Calculated properties

r2SCAN meta-GGA run on aluminium nitride (AlN) (P6₃mc, hexagonal), ordered alloy with Sc substituting for 1 of 8 Al atoms, wurtzite, charge-neutral Al₇ScN₈ supercell, space group P3m1 (remark: good to about 1 Å³) finished: volume change per Sc atom relative to the pure host = 7.2 Å³